Simulation summary

* F at the N site near the GaN(0001) interface with Al2O3 on top, 4.7 Å into the GaN from interface 1, the Ga face, (0001), of GaN against Al2O3: DFT (r2SCAN) (remark: one site in one model; shallow levels aren't counted) equilibrium trap charge state with the Fermi level at Ev of GaN 2 e, stable charge state for the Fermi level at the GaN conduction band minimum 0.00 e